DFT (r2SCAN) run on Ti6GaGe (space group P-6m2) (remark: metallic, and in good metals electrons carry most of the heat) finished: bulk modulus divided by modulus of rigidity = 3.91, longitudinal wave speed cL = 5.62 km/s, transverse acoustic velocity = 2.46 km/s, mean sound velocity vm = 2.77 km/s, Debye temperature θD = 328 K, κph,min = 0.92 W/(m·K)
DFT (r2SCAN) run on Sr2Pt6BP (space group R-3m) finished: formation energy = -0.79 eV per atom
r2SCAN shifted to the HSE06 gap run on Na2ZnPd2O6 (space group C2/m) finished: static refractive index n(0) = 2.34, high-frequency dielectric constant = 5.48, index of refraction n for 589 nm light = 2.49, birefringence in the long-wavelength limit = 0.359, birefringence (λ = 589 nm) = 0.438, Vd = 11
r2SCAN+rVV10 run on NaCl-type BaPo finished: V/N = 45.6 Å³/atom
DFT (r2SCAN) run on Ca2TiGeO6 (space group P4/mmm) finished: density of states effective mass for electrons = 4.0 m_e, effective DOS Nc (T = 300 K) = 2e+20 cm^-3, energy separation to the next conduction band = 0.00 eV, hole mass = 1.8 m_e, hole DOS mass mdh = 4.2 m_e, NV (300 K) = 2.2e+20 cm^-3
r2SCAN shifted to the HSE06 gap run on Er2(SO4)3 (space group Pbcn) (remark: 4f levels left out) finished: direct absorption onset at α = 1 μm⁻¹ = 8.13 eV, calculated excess of the optical onset over the energy gap = 0.31 eV, direct absorption onset at α = 10 μm⁻¹ = 8.26 eV, coefficient of direct absorption for 589 nm light = 0.00 per μm, ideal solar cell efficiency for a 0.5 μm thick absorber with direct absorption only = 0.0 %
r2SCAN+rVV10 run on CsFeP2S7 (space group C2) finished: V/N = 24.9 Å³/atom
DFT (r2SCAN) run on BaSc2S4 (space group Pnma) finished: mean Ba Bader volume = 24.7 Å^3, mean Sc Bader volume = 10.4 Å^3, mean S Bader volume = 28.6 Å^3